Within LAK on r2SCAN geometries, a Zn atom (bonded to 4 O at 1.87 to 2.02 Å) in low-density a-InGaZnO₄ (ρ = 5.53 g/cm³) (defect-free, melt-quenched sample 1) (remark: such values missed their lab check; a learned potential made the glass) is found to have a ⁶⁷Zn quadrupolar coupling constant C_Q of -19.2 MHz.